DFT results

Crystal, System, Theory, Remark, Result
amorphous In-Ga-Zn-O (In:Ga:Zn = 1:3:2), "O atom (bonded to 2 Ga and 1 Zn at 1.84 to 1.96 Å), non-defective cell, melt-quench realization 4", r2SCAN meta-GGA, such values missed their lab check; a learned potential made the glass, quadrupole coupling C_Q of ¹⁷O 5.68 MHz; field-gradient asymmetry η 0.71
amorphous In-Ga-Zn oxide (In:Ga:Zn = 4:1:1), "O atom (bonded to 3 In and 1 Ga at 1.93 to 2.20 Å), defect-free, quenched sample 3", LAK on r2SCAN geometries, such values missed their lab check; a learned potential made the glass, quadrupole coupling C_Q of ¹⁷O 2.95 MHz
a-InGaZnO4 cooled at a rate of 3 × 10¹² K/s, "O atom (of a hydroxyl; neighbours Zn at 1.93 Å (which has 4 O), Zn at 2.04 Å (4 O), In at 2.23 Å (6 O); H at 0.999 Å; 1.0 Å from the defect) at interstitial H (charge -1; as a hydroxyl; nearest metals Ga at 2.3 Å, Zn at 2.5 Å, Zn at 2.6 Å, In at 3.0 Å and Zn at 3.1 Å)", HSE06 on r2SCAN geometries, "such values missed their lab check; a learned potential made the glass; it may ionize in a larger cell; metals trap two of the electrons, and in HSE06 such forms are almost never as stable as charge +1", quadrupole coupling C_Q of ¹⁷O -4.54 MHz; field-gradient asymmetry η 0.26
"indium gallium oxide (amorphous, 3 In per 1 Ga)", "O atom (neighbours Ga at 1.92 Å (which has 4 O), In at 2.15 Å (5 O), In at 2.22 Å (6 O), In at 2.23 Å (6 O); 2.71 Å from the defect) at an O vacancy holding one H (charge +1; as H on metal; the missing O was bonded to 2 In and 2 Ga; nearest metals Ga at 2.0 Å, In at 2.1 Å, Ga at 2.3 Å, In at 2.7 Å and Ga at 3.3 Å)", HSE06 on r2SCAN geometries, such values missed their lab check; a learned potential made the glass, quadrupole coupling C_Q of ¹⁷O 2.38 MHz; field-gradient asymmetry η 0.72